Computed values

compound, case, functional, remark, activation barrier (from the molecule's lowest state beside the bond) [eV]
"silicon (amorphous, hydrogenated, 10 at.% H, cell formula H₁₂Si₁₀₈)", "reaction Si-H + HF → Si-F + H2 of one molecule with one Si-H bond, at one 1.5 Å bond picked as typical, with the attacked Si bonded to H at 1.50, Si at 2.30, Si at 2.30 and Si at 2.36 Å, and the leaving H to 1 Si", r2SCAN on r2SCAN+rVV10 geometries, "barely checked against measurements; a learned potential made the glass; probably about 0.2 eV too low, to judge by coupled cluster on molecules", 1.61